DFT results

Calculations on In<sub>2</sub>AlN<sub>3</sub> in P3m1, #156 ((0001) in-plane biaxial strain of -2%) with AM05 yield a calculated smallest direct gap of 0.246 eV.

Calculations on Ga5InP6 in P3m1 (on the lattice of Ga5InAs6) with r2SCAN0 yield a calculated smallest direct gap of 2.238 eV.